Simulation summary

DFT-PBE predicts that orthorhombic HfTi₃Si₈ (hafnium titanium silicide) in C222, orthorhombic (-2.4% isotropic strain within the (001) plane) has a density of states within about 0.4 eV of the Fermi level of 0.339 states/eV per atom and a mean in-plane stress, positive in tension of -11.32 GPa.
PW91 gives hexagonal Ti₂MoC₂Si in P6₃mc, hexagonal a density of states within about 0.4 eV of the Fermi level of 0.358 states/eV per atom.